Calculated properties

the B2NP(11-20) surface (R3m, No. 160) (slab thickness = 5.8 Å) was studied in revPBE, where its EA equals 4.07 eV.
Within PBE, the Zn5MgO6(10-10) surface (P31m, No. 157) (slab thickness = 9.9 Å) is found to have an EA of 4.68 eV.
the rocksalt lithium iodide(110) surface (slab thickness = 8.4 Å) was studied in LAK, where its EA equals 1.87 eV. In the lab, LiI (Fm-3m) shows an electron affinity of 1.4 eV.
A (001) film of SrTe (about 13 Å thick, with Sn for the outermost Sr) was studied in HSE06@PBE, where its EA equals 3.91 eV.
Within r²SCAN, chlorine substituting for oxygen (Cl_{O}) (site 3 of 3) in a sheet of SbAsO4 (site fraction 1/16) (remark: doubtful) is found to have an EA of 4.65 eV.
the GaInAs2(100) surface (Pmn2_1, No. 31) (slab thickness = 8.3 Å) was studied in PBE, where its EA equals 3.70 eV.
the Al2SiO5(001) surface (Cmcm, No. 63) (slab thickness = 9.1 Å) was studied in PBE, where its EA equals 2.93 eV.
Within PBE+D3(BJ), an atomically thin sheet of AlCl3 (aluminum chloride) (C2/m, No. 12) (5-layer slab) is found to have an EA of 2.55 eV.
the SnCdNa2S4(001) surface (I-42m, No. 121) (slab thickness = 13.1 Å) was studied in PBE, where its EA equals 5.34 eV.
An atomically thin sheet of InBi2SbS2Te4 (Pm, No. 6) (3-layer slab) was studied in PBE+D3(BJ) (remark: doubtful), where its EA equals 4.39 eV.
the Mg2SrN2(11-20) surface (P-3m1, No. 164) (slab thickness = 7.3 Å) was studied in rSCAN, where its EA equals 2.57 eV.
The (001) surface of rock-salt SnTe (Fm-3m) (9.6 Å film) was studied in SCAN, where its EA equals 3.92 eV. When SnTe (Fm-3m) is measured, the electron affinity is 4.2 eV (8e+20 carriers per cm³, from Al-Al2O3-SnTe junction, tunnelling).
Within PBE, the (11-20) surface of MgZnO2 (R-3m) (7.6 Å film) is found to have an EA of 3.90 eV.
Within LDA, the Ge3Si(10-10) surface (P6_3mc, No. 186) (13.7 Å layer with hydrogen surface passivation) is found to have an EA of 3.79 eV.
Within HSE03, a (010) slab of thenardite (sodium sulfate) (slab thickness = 12.2 Å) is found to have an EA of 1.73 eV.
A (110) slab of InSb (indium antimonide) (slab thickness = 11.5 Å) was studied in PBEsol, where its EA equals 3.98 eV. Measurements on it find an electron affinity of 4.59 eV (single crystal, (110) face, photoelectric threshold minus gap).